First-principles data

monoclinic Hf<sub>4</sub>CuSi<sub>4</sub> in C2/m, (11-2) face by RPBE (remark: on (11−2), next to Hf and Si, at a higher saddle than the lowest, with the bond at 1.31 Å) → transition-state energy for splitting N2 in RPBE 0.667 eV
orthorhombic W<sub>5</sub>Pt<sub>3</sub> in Cmmm, (221) face by RPBE (remark: on (221), nearest to W, at a higher saddle than the lowest, with the bond at 1.15 Å) → transition-state energy for splitting N2 in RPBE -0.252 eV
tetragonal Hf<sub>4</sub>NbN<sub>4</sub> in I4/m, (001) face by RPBE (remark: on (001), nearest to Hf, at a higher saddle than the lowest, with the bond at 1.16 Å) → transition-state energy for splitting N2 in RPBE 0.20 eV
Y2Zn3Si in Pmc21, (112) surface by RPBE (remark: on the second side of (112), next to Si, Y and Zn, at a higher saddle than the lowest, with the bond at 2.01 Å) → transition-state energy for splitting N2 in RPBE 0.516 eV
PrRu2B(001) slab in Pnma, no. 62 by RPBE (remark: on (001), next to B and Ru, at a higher saddle than the lowest, with the bond at 1.24 Å) → transition-state energy for splitting N2 in RPBE 0.882 eV
η2-CuAl, (010) face by RPBE (remark: on (010), nearest to Al, at a higher saddle than the lowest, with the bond at 1.18 Å) → transition-state energy for splitting N2 in RPBE 1.34 eV